DFT results

Within r²SCAN, the Be_Mg defect (site 1 of 2) in InMoMg2O6 (space group R3) (1 in 8) is found to have an a-axis lattice constant of 5.175 Å, a c lattice constant of 14.19 Å, an avg. dopant–NN distance (6 neighbors) of 2.273 Å and a per-atom volume change ΔV/V0 of -1.013 %.
The N_C defect in SnSi3CGe3 (space group Pmm2) (1 in 4) was studied in r²SCAN, where its a-axis lattice constant equals 3.809 Å, its lattice constant b equals 7.688 Å, its c lattice constant equals 5.319 Å, its avg. dopant–NN distance (4 neighbors) equals 2.153 Å and its per-atom volume change ΔV/V0 equals 0.433 %.
Within HSE06, the Cd_Sr defect in SnSr2O4 (space group P4_2/ncm) (1 in 8) is found to have an a-axis lattice constant of 5.750 Å, a c lattice constant of 12.46 Å, an avg. dopant–NN distance (7 neighbors) of 2.596 Å and a per-atom volume change ΔV/V0 of -1.193 %.
Pd8VTi2 (space group C2/m) was studied in PBEsol, where its a-axis lattice constant equals 13.80 Å, its lattice constant b equals 3.896 Å, its c lattice constant equals 6.252 Å, its density equals 10.38 g cm⁻³, its average distance from each atom to its closest neighbor equals 2.635 Å and its β angle of the conventional unit cell equals 108.4 deg.
The Nb_Ti defect in Pt4Ti2HfSb4 (space group I-42m) (1 in 8) was studied in r²SCAN, where its a-axis lattice constant equals 6.273 Å, its c lattice constant equals 12.29 Å, its avg. dopant–NN distance (4 neighbors) equals 2.666 Å and its per-atom volume change ΔV/V0 equals 0.347 %.
The Fe_Ni defect (site 1 of 2) in Al16Ni7Ti6 (space group Fm-3m) (1 in 7) was studied in r²SCAN, where its a-axis lattice constant equals 11.72 Å, its avg. dopant–NN distance (8 neighbors) equals 2.390 Å and its per-atom volume change ΔV/V0 equals -0.321 %.
Within r²SCAN, As substituting for Te in HgTe (space group F-43m) (3.7% As) (remark: doubtful: the k-mesh, or the interpolation on it, may be too coarse) is found to have an a-axis lattice constant of 6.554 Å and a per-atom volume change ΔV/V0 of -0.858 %.
Within r²SCAN, the La_Ca defect in kutnohorite MnCaC2O6 (1 in 4) is found to have an a-axis lattice constant of 4.916 Å, a c lattice constant of 16.40 Å, an avg. dopant–NN distance (6 neighbors) of 2.465 Å and a per-atom volume change ΔV/V0 of 1.900 %.
Within r²SCAN, Al substituting for Si (site 4 of 9) in Sn2GeSi9 (space group Pmm2) (1 in 36) is found to have an a-axis lattice constant of 3.998 Å, a lattice constant b of 3.982 Å, a c lattice constant of 17.09 Å, an avg. dopant–NN distance (4 neighbors) of 2.449 Å and a per-atom volume change ΔV/V0 of 0.545 %.
Co2Rh3La2B4 (space group Fmmm) was studied in r²SCAN, where its a-axis lattice constant equals 5.351 Å, its lattice constant b equals 9.962 Å and its c lattice constant equals 10.95 Å.
Within r²SCAN, Au6Ca2Sb (space group P-3m1) is found to have an a-axis lattice constant of 6.432 Å, a c lattice constant of 5.473 Å, a density of 11.72 g cm⁻³, an average distance from each atom to its closest neighbor of 2.853 Å and a shortest nearest-neighbor distance of 2.766 Å.
Within r²SCAN, V5RhPt4 (space group P4/mmm) is found to have an a-axis lattice constant of 2.689 Å, a c lattice constant of 19.20 Å, a density of 13.61 g cm⁻³, an average distance from each atom to its closest neighbor of 2.674 Å and a shortest nearest-neighbor distance of 2.639 Å.
Within r²SCAN, the In_Ge defect in ZnYGeN3 (space group Cc) (1 in 6) is found to have an a-axis lattice constant of 10.43 Å, a lattice constant b of 5.935 Å, a c lattice constant of 5.227 Å, an avg. dopant–NN distance (4 neighbors) of 2.120 Å and a per-atom volume change ΔV/V0 of 2.029 %.
The Ir_Mn defect in Heusler Co2MnSi (space group Fm-3m) (1 in 8) was studied in PBEsol, where its a-axis lattice constant equals 5.583 Å, its avg. dopant–NN distance (8 neighbors) equals 2.463 Å and its per-atom volume change ΔV/V0 equals 1.271 %.
SiO2 (space group Ibam) was studied in HSE06, where its a-axis lattice constant equals 5.015 Å, its lattice constant b equals 10.91 Å and its c lattice constant equals 8.953 Å.
Within r²SCAN, the Al_Pt defect in PtLaAs (space group P6_3/mmc) (1 in 8) is found to have an a-axis lattice constant of 4.342 Å, a c lattice constant of 8.370 Å, an avg. dopant–NN distance (3 neighbors) of 2.499 Å and a per-atom volume change ΔV/V0 of 0.904 %.
Within PBEsol, a (110) film of IrPtGe4 (about 8 Å thick) is found to have an a-axis lattice constant of 7.275 Å, a lattice constant b of 7.275 Å, an average distance from each atom to its closest neighbor of 2.513 Å and a separation of the outermost nuclei along the surface normal of 6.448 Å.
The In_Mg defect in PtMg2SrGe (space group I4mm) (1 in 10) was studied in r²SCAN, where its a-axis lattice constant equals 4.452 Å, its c lattice constant equals 11.37 Å, its avg. dopant–NN distance (8 neighbors) equals 2.961 Å and its per-atom volume change ΔV/V0 equals 0.289 %.
Ta substituting for V in K3VO8 (space group I-42m) (1 in 4) was studied in r²SCAN, where its a-axis lattice constant equals 6.733 Å, its c lattice constant equals 7.638 Å, its avg. dopant–NN distance (8 neighbors) equals 2.024 Å and its per-atom volume change ΔV/V0 equals 1.500 %.
The Cd_Cu defect (6-fold site) in FeCuSe2 (space group P-42m) (1 in 8) was studied in r²SCAN, where its a-axis lattice constant equals 5.552 Å, its c lattice constant equals 5.586 Å, its avg. dopant–NN distance (6 neighbors) equals 2.733 Å and its per-atom volume change ΔV/V0 equals 3.319 %.
Within r²SCAN, ordered Sr2InAu3Sn0.5Ge3.5 (space group I-42m) (remark: doubtful: the k-mesh, or the interpolation on it, may be too coarse) is found to have an a-axis lattice constant of 6.285 Å and a c lattice constant of 22.81 Å.
Within r²SCAN, the Na_Sr defect (9-fold site) in Sr2BN2F (space group Pnma) (1 in 16) is found to have an a-axis lattice constant of 9.873 Å, a lattice constant b of 3.886 Å, a c lattice constant of 10.20 Å, an avg. dopant–NN distance (9 neighbors) of 2.779 Å and a per-atom volume change ΔV/V0 of -0.418 %.
Within r²SCAN, the C_N defect (next to 1 Hf and 5 Zr) in NbZr3Hf2N6 (space group P4mm) (16.7% C) is found to have an a-axis lattice constant of 3.216 Å, a c lattice constant of 13.74 Å, an avg. dopant–NN distance (6 neighbors) of 2.271 Å and a per-atom volume change ΔV/V0 of 1.457 %.
The Bi_Se defect (site 6 of 6) in InSe3 (space group P1) (8.33% Bi) was studied in r2SCAN+D3(BJ) (remark: doubtful: the cells may differ in a second way, such as a distortion that only some of them made, so their differences needn't come from the stated change), where its a-axis lattice constant equals 4.037 Å, its lattice constant b equals 7.159 Å, its c lattice constant equals 8.964 Å, its avg. dopant–NN distance (2 neighbors) equals 2.713 Å and its per-atom volume change ΔV/V0 equals 1.380 %.